Simulation summary

| Crystal | System | Functional | Number of solute–outer water hydrogen bonds with the solute as acceptor |
|---|---|---|---|
| [WO(C2H4NO2)(OH)2(H2O)] species in an aqueous medium | octahedral, doublet, ligand bound by 1 amine N and 1 carboxyl O; ligand, in any protonation state: glycinate | B3LYP-D4/C-PCM with 12 explicit outer waters | 6 |